DFT results

Task: estimate the GGA-PBEsol result for Ce3SnO8 [C2/m].
Answer: calculated lowest direct bandgap 1.758 eV

Task: estimate the GGA-PBE result for Sc3BN4 [No. 166] (remark: doubtful: the gap is so narrow that the bands may be crossed or inverted).
Answer: calculated lowest direct bandgap 1.391 eV

Task: estimate the revTPSS result for Ta2B [No. 140] (remark: doubtful: it includes the strain energy of another functional's geometry).
Answer: E_form -0.59 eV/atom

Q: What does GGA-PBEsol give for NbHfP2 [No. 164] (ordered, space group P-3m1, 10% unlike pairs)?
A: The mass density is 8.294 g cm⁻³ and the average nearest-neighbor distance is 2.522 Å.